Computed values

CaSeO<sub>4</sub> in Cmcm | HSE | calculated band gap E<sub>g</sub> 5.91 eV
ScMoSbO<sub>6</sub> in P-1 | r²SCAN | calculated band gap E<sub>g</sub> 2.16 eV
Ac<sub>2</sub>Ni<sub>2</sub>HfSb<sub>2</sub>F<sub>4</sub> in P-3m1 | HSE | calculated band gap E<sub>g</sub> 0.00 eV
CaIr<sub>5</sub>Si<sub>3</sub> in P6<sub>3</sub>/m | r²SCAN | calculated band gap E<sub>g</sub> 0.00 eV
RuSiO<sub>4</sub> in I4<sub>1</sub>md | HSE | calculated band gap E<sub>g</sub> 1.81 eV
ordered Rb<sub>0.25</sub>K<sub>0.5</sub>Li<sub>0.25</sub>Ge<sub>0.75</sub>Si<sub>0.25</sub> in P2<sub>1</sub>2<sub>1</sub>2<sub>1</sub> | HSE | calculated band gap E<sub>g</sub> 1.79 eV
Al<sub>3</sub>SbO<sub>6</sub> in Cmc2<sub>1</sub> | r²SCAN | calculated band gap E<sub>g</sub> 3.58 eV
Cs<sub>4</sub>(OH)I<sub>3</sub> in P4mm | HSE | calculated band gap E<sub>g</sub> 4.32 eV
Li<sub>8</sub>TeCl<sub>6</sub> in Fm-3m | HSE | calculated band gap E<sub>g</sub> 2.22 eV
Ca2CuCoN2 in Pmmm | r²SCAN | calculated band gap E<sub>g</sub> 0.45 eV
HgB<sub>3</sub>H<sub>2</sub> in Fmmm | HSE06 with spin-orbit coupling | calculated band gap E<sub>g</sub> 0.00 eV
Ti<sub>2</sub>Fe<sub>3</sub>IrSi<sub>2</sub> in I-42d | r²SCAN | calculated band gap E<sub>g</sub> 0.25 eV
NiSiSb in P21/c | HSE | calculated band gap E<sub>g</sub> 0.00 eV
PdAl2O4 in C2/m | r²SCAN | calculated band gap E<sub>g</sub> 0.09 eV
CaMn<sub>3</sub>Ge in Pmma | r²SCAN | calculated band gap E<sub>g</sub> 0.00 eV
ScAlTiO5 in Pbca | r²SCAN | calculated band gap E<sub>g</sub> 3.94 eV